TiNbGaC (No. 164) by SCAN+rVV10 => cell volume per atom 14 A^3/atom
LiCdIrH6 (No. 216) by BLYP+D3(BJ)+SOC => cell volume per atom 8 A^3/atom
Hf3Al2B4 (No. 155) by DFT (r2SCAN) => lattice constant a 5.992 Å, lattice parameter c 10.77 Å, density 9.414 g/cm^3, mean NN distance 2.105 Å, distance from boron to the closest atom in its first coordination shell 1.784 Å, largest B–ligand distance in the first coordination shell 1.784 Å
BaAg2SiSe4 (No. 23) by DFT (PBEsol) => cell volume per atom 25 A^3/atom
Au2SbAsS4 (No. 1), (010) biaxial strain, ε = -1% by DFT (PBEsol) => lowest ω_opt(Γ) (< 0 if imaginary) 33.46 cm-1
Sc2Ru3Al (No. 65) by PET-MAD-S 1.6 (machine-learned potential) => E_f -0.6 eV atom⁻¹
Sc4PdAg3 (No. 123) by MS2 (remark: doubtful: it includes the strain energy of another functional's geometry) => E_f -0.4 eV atom⁻¹
YScNb2Ge2 (P4mm) by hybrid DFT (HSE06) => E_f -0.7 eV atom⁻¹
In2AlN2Sb (No. 156) by hybrid DFT (HSE06) (remark: doubtful) => average DOS within approximately ±0.2 eV of the Fermi level 0.153 states/eV per atom
Y3Au2Ge (No. 123) by PET-MAD-S 1.6 (machine-learned potential) (remark: without LO-TO splitting) => highest optical phonon frequency at Γ 174 cm-1
Pt2B (No. 58) by optB88-vdW => average DOS within approximately ±0.2 eV of the Fermi level 0.232 states/eV per atom
Na4Zr2Se3S3 (No. 8) by DFT (PBEsol) => density 3.641 g/cm^3, mean NN distance 2.615 Å, lattice constant a 21.74 Å, lattice parameter b 3.790 Å, lattice parameter c 7.039 Å, lattice angle β of the conventional cell 107.2 deg
In2AlGaB2As6 (No. 1) by hybrid DFT (HSE06) => calculated bandgap 1.0 eV
IrCuGa4 (No. 97) by PET-OMat-S (machine-learned potential) => cell volume per atom 16 A^3/atom
stannous oxide (No. 31), ε_biax = +2% in the (001) plane, all other strains zero by hybrid DFT (HSE06) => calculated lowest direct bandgap 3.048 eV; vs expt.: unstrained SnO (P4/nmm): smallest direct gap 2.5 eV
CdZn3SeTe3 (R3m), at 2 GPa by r2SCAN+D3(BJ) => cell volume per atom 27 A^3/atom